Computed values

scandium trialuminide [Pm$\bar{3}$m], L12 phase, under P = 8 GPa, tensile loading along [111], remaining stress components relaxed, stress and strain referred to the hydrostatically compressed state; r2SCAN meta-GGA; length of the most stretched Al–Al bond at 12.5% tensile strain: 3.045 angstrom; length of the most stretched Al–Al bond at 15% tensile strain: 3.093 angstrom; length of the most stretched Al–Al bond at 17.5% tensile strain: 3.140 angstrom; length of the most stretched Al–Al bond at 20% tensile strain: 3.189 angstrom; length of the most stretched Al–Al bond at 22.5% tensile strain: 3.238 angstrom; length of the most stretched Al–Al bond at 25% tensile strain: 3.287 angstrom